r2SCAN predicts that Sr2MgZrS5 (Cmc21) has a me*[100] of 0.28 mₑ, an electron effective mass me* along the c direction of 1.6 mₑ and an effective mass of electrons along the crystallographic b axis of 8.6 mₑ.
r²SCAN+U predicts that CuMnRuO6 (P-31c) has a Cu magnetic moment of -0.76 Bohr magnetons, a Mn magnetic moment of 2.58 Bohr magnetons and a Ru magnetic moment of 1.18 Bohr magnetons.
r²SCAN+rVV10 gives KNaCeCl6 (P-31c) a formation energy per atom of -2.27 eV atom⁻¹.
r2SCAN gives Mn5Rh6Zn (Immm) a maximum ρλ over the transport axes of 31.4 ×10⁻¹⁶ Ω m².
r2SCAN predicts that NaCa3OsO6 (R-3c) has a mean Bader basin volume V_Bader of Na of 7.5 Å3, a mean Bader basin volume V_Bader of Ca of 11.8 Å3, a mean Bader basin volume V_Bader of Os of 10.4 Å3 and a mean Bader basin volume V_Bader of O of 14.1 Å3.
r2SCAN predicts that Ti6NbSn (Amm2) has a fractional change in magnetic moment per fractional change in volume of 2.61 and a bulk modulus −V(∂P/∂V) of 113 GPa.
r2SCAN gives Hf2ZrNiCu2Ga3 (Amm2) a DOS(EF) of 0.34 per eV per atom.
r²SCAN+rVV10 gives C10H16Ag2I4N4 (P-1) a me* of 2.30 mₑ.
r²SCAN+rVV10 predicts that Ba3P2S8 (P-3m1) has a formation energy per atom of -1.51 eV atom⁻¹.
r2SCAN predicts that ScGe2 (Cmcm) has a Sc 3d PDOS at EF (states/eV/Sc atom) of 0.51, a Ge 4s PDOS at EF (states/eV/Ge atom) of 0.030 and a Ge 4p PDOS at EF (states/eV/Ge atom) of 0.25.
r2SCAN predicts that Ba3Mg4Zn4 (I-43m) has a mean Bader basin volume V_Bader of Ba of 32.9 Å3, a mean Bader basin volume V_Bader of Mg of 11.0 Å3 and a mean Bader basin volume V_Bader of Zn of 44.8 Å3.
r2SCAN predicts that Ta3Mn8Al (P3m1) has a density of states at the Fermi level with spin-orbit coupling of 0.58 per eV per atom and a spin-orbit-corrected cohesive energy E_coh of 4.44 eV atom⁻¹.
r2SCAN predicts that TiTaInC (P-3m1) has a bare Drude plasma energy of 2.88 eV, a lowest bare plasma energy over all polarisations of 1.35 eV, a first (lowest) plasmon energy of 16.63 eV, a total solar absorptance of an opaque surface of 47 %, a daylight transmittance of a 10 nm film of 25 % and a width of the hyperbolic region of 0.00 eV.
r2SCAN predicts that MnPt2Ga2 (Pmmn) has a magnitude of the Mn spin magnetic moment with spin-orbit coupling of 4.00 Bohr magnetons and a net spin magnetisation including spin-orbit coupling of 4.23 μB per formula unit.
r²SCAN+rVV10 predicts that LuOCl (R-3m) has an energy separation ΔE to the next valence band of 0.27 eV.
r²SCAN+rVV10 predicts that Bi3In5S12 (Ia-3d) has a mean Bader basin volume V_Bader of Bi of 22.1 Å3, a mean Bader basin volume V_Bader of In of 17.5 Å3 and a mean Bader basin volume V_Bader of S of 27.8 Å3.
r²SCAN+rVV10 gives K3As2Br6Cl3 (P-3m1) a me* of 0.36 mₑ.
r²SCAN+rVV10 predicts that CsYGe2Cl8 (P-1) has a formation energy relative to the convex hull of 65 meV atom⁻¹, a crystal binding energy relative to isolated atoms of 3.73 eV atom⁻¹ and a calculated density of 2.94 g/cm3.
r²SCAN+rVV10 shifted to the HSE06 gap gives ordered Cs0.5Rb0.5AgBr2 (P4/mmm) a long-wavelength limit of the optical refractive index n∞ of 1.89, an electronic contribution to the dielectric constant of 3.58, a n(589 nm) of 1.97, a Δn (long-wavelength limit) of 0.149, a Δn at 589 nm of 0.185 and an absorption threshold for vertical transitions at α = 1 μm⁻¹ of 3.27 eV.
HSE06 predicts that Na3Ho3TeS8 (R-3m) (remark: 4f levels left out) has a calculated band gap Eg of 2.44 eV.
r²SCAN+rVV10 predicts that Cs4H2BrCl (P2/m) has an electron effective mass mn* (density of states) of 0.53 mₑ, an electron effective density of states (Nc) at room temperature of 9.8e+18 cm^-3, a gap to the next-higher conduction band of 0.29 eV, an effective hole mass of 14 mₑ, a mh* (DOS) of 10 mₑ and a NV (300 K) of 8.1e+20 cm^-3.
r2SCAN gives NiIr3Zn4 (I4/mmm) a cell volume per atom of 13.1 Å³ per atom.
r2SCAN gives Cr2Co5Ni4 (C2/m) a chromium 3d occupation number per atom of 5.1, an occupied Cr 3d band centre relative to EF of -2.29 eV, a cobalt 3d occupation number per atom of 7.7, an occupied Co 3d band centre relative to EF of -2.89 eV, a nickel 3d occupation number per atom of 8.8 and an occupied Ni 3d band centre relative to EF of -2.33 eV.
r2SCAN predicts that Sr2RhIrO6 (C2/m) has a closest Ir–O contact distance of 1.95 angstrom, a closest Rh–O contact distance of 2.02 angstrom and a closest Sr–O contact distance of 2.48 angstrom.
r2SCAN predicts that Hf6VRh5 (Pmmn) has a mean Bader basin volume V_Bader of Hf of 14.0 Å3, a mean Bader basin volume V_Bader of V of 14.5 Å3 and a mean Bader basin volume V_Bader of Rh of 22.4 Å3.
r²SCAN shifted to the HSE06 gap gives NaBaFeH6 (F-43m) an absorption threshold for vertical transitions at α = 10 μm⁻¹ of 5.57 eV, an α at 589 nm (direct transitions only) of 0.00 per μm and a limiting efficiency of a 0.5-micrometre-thick solar cell based on the direct absorption spectrum of 1.5 %.
r²SCAN+rVV10 gives CsPuVS4 (P2_1/m) a calculated E_CBM − E_VBM in the gapped spin channel of 2.66 eV.
r²SCAN+rVV10 gives CaY2P (R-3m) an imaginary part of the interband dielectric function at 0.5 eV of 33, an imaginary part of the interband dielectric function at 0.75 eV of 23, an imaginary part of the interband dielectric function at 1 eV of 22, an imaginary part of the interband dielectric function at 1.25 eV of 22, an imaginary part of the interband dielectric function at 1.5 eV of 13 and an imaginary part of the interband dielectric function at 2 eV of 5.8.
r2SCAN predicts that NdCoIn5 (P4/mmm) has a Nd 5d PDOS at EF (states/eV/Nd atom) of 0.39, a Co 3d PDOS at EF (states/eV/Co atom) of 0.72, an In 5s PDOS at EF (states/eV/In atom) of 0.034 and an In 5p PDOS at EF (states/eV/In atom) of 0.18.
r2SCAN predicts that CeMgAg (P-62m) (remark: metallic, and in good metals electrons carry most of the heat) has a bulk-to-shear modulus ratio of 2.91, a longitudinal elastic wave velocity (vl) of 3.50 km/s, a transverse speed of sound of 1.70 km/s, a vm of 1.91 km/s, a Debye characteristic temperature of 193 K and a minimum lattice thermal conductivity of 0.44 W m-1 K-1.
r²SCAN+U predicts that CsMoP2O7 (P2_1/c) has a mean Bader basin volume V_Bader of Cs of 34.4 Å3, a mean Bader basin volume V_Bader of Mo of 12.8 Å3, a mean Bader basin volume V_Bader of P of 2.8 Å3 and a mean Bader basin volume V_Bader of O of 15.8 Å3.
r2SCAN gives MgNiSn2 (Cmcm) a closest Ni–Sn contact distance of 2.66 angstrom and a closest Mg–Ni contact distance of 2.81 angstrom.